Calculated properties

According to r2SCAN+U, double perovskite Ba₂CoMoO₆ (at 300 kelvin) has a wavenumber below which vibrational modes carry 50% of the heat current of 73 cm-1 and a wavenumber below which vibrational modes carry 90% of the heat current of 232 cm-1. According to r2SCAN+rVV10, LaBiS₃ (P2₁/m) (at 300 kelvin) has a wavenumber below which vibrational modes carry 50% of the heat current of 38 cm-1 and a wavenumber below which vibrational modes carry 90% of the heat current of 131 cm-1. At the r2SCAN meta-GGA level, CuRhSiS4 (Imma) (at 300 K) shows a wavenumber below which vibrational modes carry 50% of the heat current of 58 cm-1 and a wavenumber below which vibrational modes carry 90% of the heat current of 168 cm-1. At the r2SCAN meta-GGA level, BaSiO3 (R-3m) (at 300 K) shows a wavenumber below which vibrational modes carry 50% of the heat current of 69 cm-1 and a wavenumber below which vibrational modes carry 90% of the heat current of 255 cm-1. At the r2SCAN meta-GGA level, half-Heusler ZrRhBi (at 600 kelvin) shows a wavenumber below which vibrational modes carry 50% of the heat current of 54 cm-1 and a wavenumber below which vibrational modes carry 90% of the heat current of 98 cm-1. At the r2SCAN+rVV10 level, ordered CrSI₀.₅Br₀.₅ (Pmm2) (at 300 kelvin) shows a wavenumber below which vibrational modes carry 50% of the heat current of 71 cm-1 and a wavenumber below which vibrational modes carry 90% of the heat current of 198 cm-1. At the r2SCAN+rVV10 level, As₂O₃ (P2₁) (at 300 kelvin) shows a wavenumber below which vibrational modes carry 50% of the heat current of 52 cm-1 and a wavenumber below which vibrational modes carry 90% of the heat current of 566 cm-1. According to r2SCAN+rVV10, MnMoSe₄ (P6̄m2) (at 600 kelvin) has a wavenumber below which vibrational modes carry 50% of the heat current of 56 cm-1 and a wavenumber below which vibrational modes carry 90% of the heat current of 118 cm-1. At the r2SCAN+U level, CaCrP₂O₇ (P1̄) (at 300 kelvin) shows a wavenumber below which vibrational modes carry 50% of the heat current of 74 cm-1 and a wavenumber below which vibrational modes carry 90% of the heat current of 229 cm-1. According to r2SCAN meta-GGA, red ZnP₂ (at 600 kelvin) has a wavenumber below which vibrational modes carry 50% of the heat current of 43 cm-1 and a wavenumber below which vibrational modes carry 90% of the heat current of 85 cm-1. At the r2SCAN+U level, FeV(PO₄)₂F₂ (P1̄) (at 600 kelvin) shows a wavenumber below which vibrational modes carry 50% of the heat current of 80 cm-1 and a wavenumber below which vibrational modes carry 90% of the heat current of 409 cm-1. At the r2SCAN meta-GGA level, WCo₇ (P6̄m2) (at 300 kelvin) shows a wavenumber below which vibrational modes carry 50% of the heat current of 91 cm-1 and a wavenumber below which vibrational modes carry 90% of the heat current of 209 cm-1.